DFT results

* first intermediate in the wet etching of silicon nitride by H2F3⁻(aq), modeled as Si-N bond breaking in the Si(NH2)2F-NHSiH3 cluster, 3 further explicit waters, etchant at 1 mol/L, associative path; at this point: adduct: ωB97M-V/SMD//B3LYP-D4 WBI of the Si–N bond to the leaving group 0.79, IAO partial charge of the central Si 1.86 e, IAO charge q(N) of the leaving atom -1.18 e
* the third intermediate in the aqueous cleavage of the Si-N bond of Si(CH3)(NH2)2-NHSiH3 (a cluster model of SiCN) by HF with H3O⁺, 3 further explicit waters, etchant at 1 mol/L, its parts already together, associative path; at this point: adduct: ωB97M-V/SMD//B3LYP-D4 WBI of the Si–N bond to the leaving group 0.44, IAO partial charge of the central Si 1.72 e, IAO charge q(N) of the leaving atom -0.94 e, Wiberg bond index of the newly formed Si–F bond 0.58
* the third transition state in the aqueous cleavage of the Si-N bond of SiF3-NHSiH3 (a cluster model of silicon nitride) by water (helped by H2PO4⁻), 3 further explicit waters, etchant at 1 mol/L, associative path; at this point: Si-O forms: ωB97M-V/SMD//B3LYP-D4 WBI of the Si–N bond to the leaving group 0.47, IAO partial charge of the central Si 1.98 e, IAO charge q(N) of the leaving atom -0.94 e, Wiberg bond index (WBI) for the incipient Si–O bond 0.09
* third transition state in the aqueous cleavage of the Si-N bond of SiH3-NHSiH3 (a cluster model of hydrogen-rich nitride or polysilazane) by water, 3 further explicit waters, in pure water, associative path; at this point: Si-N breaks and Si-O breaks: ωB97M-V/SMD//B3LYP-D4 (remark: a structure keeps a stray imaginary mode) WBI of the Si–N bond to the leaving group 0.53, IAO partial charge of the central Si 1.00 e, IAO charge q(N) of the leaving atom -0.94 e